Calculated properties

With r2SCAN meta-GGA, we obtain for Rb2TlTaO4 (#82) a mean atomic volume of 22.2 Å^3/atom.

Calculations on Ir2InGa (#123) with r2SCAN meta-GGA yield an Ir-5d N(EF) per eV per Ir atom of 0.38, an In-5s N(EF) per eV per In atom of 0.014, an In-5p N(EF) per eV per In atom of 0.12, a Ga-4s N(EF) per eV per Ga atom of 0.016 and a Ga-4p N(EF) per eV per Ga atom of 0.10.

With r2SCAN+rVV10, we obtain for Zn2SbBr (#122) a magnitude of the Sb quadrupole coupling constant of 13.3 MHz, a frequency of the uppermost Sb NQR line of 3.98 MHz, a principal component of the electric field gradient at the bromine site of 2.99 ×10²¹ V/m², an EFG asymmetry parameter η at the Br site of 0.00, a magnitude of the Br quadrupole coupling constant of 22.3 MHz and a frequency of the uppermost Br NQR line of 11.2 MHz.

With r2SCAN shifted to the HSE06 gap, we obtain for Na2BSO4F3 (P-1) a n(589 nm) at 53° from the a axis of 1.46, a n(589 nm) at 29° from the b axis of 1.46 and a RI at 589 nm (24° from the c axis) of 1.47.